Computed values

## Si(100)-(2×1) surface made up of H–Si–Si–OH dimers with all OH groups on one side of the row, band of the bend of OH bonded to Si (mixed with the rock of CH3 bonded to N; one mode per cell) at the reacting site after the step O-H* + Hf(NEtMe)4 → O-Hf(NEtMe)3* + HNEtMe, lateral cell size 1.2 nm²
DFT (PBEsol) results
remark: not checked against measurements; the product may have lower forms
infrared intensity (per cell, field normal to the surface): 21 km/mol

## α-cristobalite SiO2(101) with 4.9 NH2 per nm², band of the antisymmetric deformation of CH3 bonded to N (mixed with the antisymmetric deformation of CH3 bonded to C; 6 modes per cell) at the reacting site after the step N-H* + Hf(NEtMe)4 → N-Hf(NEtMe)3* + HNEtMe, 1.6 nm² cell
DFT (PBEsol) results
remark: not checked against measurements; one of several forms of this termination; the product may have lower forms; rough, from few k-points
infrared intensity (per cell, summed over both in-plane directions): 35 km/mol